Computed values

[GGA-PBEsol] Zn₃Cd₂S₅ [R3m], -3% biaxial strain in the (11-20) plane, other dimensions held: computed electronic band gap = 1.49 eV
[GGA-PBEsol] SnHf₂O₆ [P-3m1]: crystallographic density Dx = 9.773 g/cm3, mean nearest-neighbor separation = 2.179 Å, a-axis length = 3.541 Å, lattice constant c = 8.945 Å, mean Sn-site bond distance (CN = 8) = 2.200 Å
[GGA-PBEsol] monoclinic Ag₂CO₃, -2.4% uniaxial strain along [010], other dimensions held: electron band mass = 0.84 m₀
[PET-OMAD-S (machine-learned potential)] Ba2GaNbO6 [Pmm2] (remark: doubtful): Voigt–Reuss–Hill shear modulus = 93.69 GPa, Hill-averaged Young's modulus = 232.6 GPa, Voigt-Reuss-Hill Poisson ratio ν_VRH = 0.241, polycrystalline longitudinal sound velocity = 6.383 km s⁻¹, vt (polycrystal) = 3.728 km s⁻¹, θD from elastic constants = 521.7 K